Compound, Symmetry, Case, Theory, Result
Zr4PbC3, R-3m, -, "r2SCAN, from the Fermi surface", ⟨ωp⟩ 4.09 eV
BiMg₂GaN₄, Pmn2₁, -, r2SCAN, bulk modulus B 131 GPa
YPdGa₂, Cmcm, -, r2SCAN, bulk modulus B 107 GPa
Li₄Mn₃Fe(BO₃)₄, P1, -, r2SCAN+U, formation energy from the elements -2.4 eV atom⁻¹
ErZnAl, P6₃/mmc, -, r2SCAN, G 59 GPa; modulus of elasticity 143 GPa
Hf₆C, R3̄, spin-orbit: if heavy, "the Boltzmann equation for a metal (r2SCAN, scaled by Ziman's formula, with PBEsol's spin-orbit correction)", "Ziman resistivity ρe-ph at T = 77 K (r²SCAN plus SOC correction, if any) 22.44 μΩ·cm"
MgGa₂SnN₄, Pmn2₁, carriers: electrons, "full matrix elements in PBEsol, on HSE06's bands", electron mobility μe (full matrix elements) 1300 cm²/(V s)
Bi2Ge3O9, P63/m, -, "AMSET without the carriers' screening of phonons (r2SCAN's bands fitted to HSE06's, with spin-orbit coupling)", "hole mobility at 600 K (AMSET) 2 cm²/(V s); maximum p-type power factor at 600 K from AMSET 1.5 μW/(cm K²); Seebeck coefficient calculated with AMSET at 600 K and a hole concentration of 10¹⁹ cm⁻³ 420 μV/K; figure of merit zT at 600 K and optimal hole doping, using an assumed value of κl 0.08; hole mobility μh at 600 K along the second-highest-mobility axis (AMSET) 2 cm²/(V s); intrinsic hole–polar-phonon scattering rate at 600 K 609.3 per ps"
HfVO₄, P2/c, -, Slack's formula on r2SCAN+U's elastic constants, κ_lat at 300 K from Slack's equation 10.03 W/(m K)
CsMg₄P₃, P4/mmm, -, HSE06, calculated energy band gap 2.1 eV
Sc5NCl8, C2/m, -, r2SCAN, net magnetic moment μ 0.0 Bohr magnetons per atom
Ti₂WGa, Fm3̄m, -, "Meep, on r2SCAN", dense-line contrast of the mask 93.0 %; mask ΔBF between two pitches 9.9 nm